{"formula": "pyridine adsorbed on α-cristobalite SiO2(101) with 4.9 single silanols per nm²", "case": "molecular adsorption, coverage 0.61 nm⁻²", "xc": "ωB97M-V//r²SCAN+rVV10", "remark": "the same calculation in r2SCAN+rVV10 missed its lab check", "adsorption energy (negative if bound) [eV]": -0.83}